Computed values

At the HSE06 level, FrNa2TaSe4 [I-42m] shows a computed bandgap energy of 2.92 eV.